Computed values

cubic Hf1 Mo2 (space group Fd$\bar{3}$m) by LDA => density of states within about 0.4 eV of the Fermi level 0.608 states/eV per atom
tetragonal Cu1 O2 Zn1 (space group P$\bar{4}$m2), zinc-site gallium (GaZn), doped with 12.5% gallium and biaxially strained by +1% in the (001) plane by LDA => density of states within about 0.4 eV of the Fermi level 0.563 states/eV per atom